DFT results

r2SCAN+U run on Ti3Mn5Ca3Sr5O24 (P1) finished: electron effective mass perpendicular to that direction = 0.32 m₀
DFT-r2SCAN run on Zn5Au4Sc2 (Fmmm) finished: L* (CIELAB colour) = 80, a* value = 1, b* coordinate in CIELAB colour space = 6, C* (CIELAB color) = 6
DFT-HSE06 run on AlFeCuO4 (P4122) finished: calculated VBM–CBM gap = 2.4 eV
DFT-r2SCAN run on Pt6Ni5Nb (Cmmm) finished: modulus of the Pt atomic spin moment with SO coupling = 0.18 Bohr magnetons, total spin magnetic moment with spin-orbit coupling = 4.44 μB per formula unit
r2SCAN+rVV10 run on BiAuSr2 (Fm-3m) finished: volume = 31 A^3/atom
DFT-r2SCAN run on Pd2Ni2Hf3P4 (Pm) finished: nearest-neighbour Ni–P distance = 2.27 Å, nearest-neighbour Pd–P distance = 2.40 Å, nearest-neighbour Hf–P distance = 2.50 Å
DFT-r2SCAN run on Al3Na4Si9O24Cl (P1) finished: average partial charge on sodium by Bader partitioning = 0.91 e, average partial charge on aluminum by Bader partitioning = 2.59 e, average partial charge on silicon by Bader partitioning = 3.35 e, average partial charge on oxygen by Bader partitioning = -1.70 e, average partial charge on chlorine by Bader partitioning = -0.88 e
DFT-r2SCAN run on La2Ag3Au (Pmm2) finished: elastic modulus c44 = 12.5 GPa, elastic modulus c55 = 18.6 GPa, elastic modulus c66 = 19.7 GPa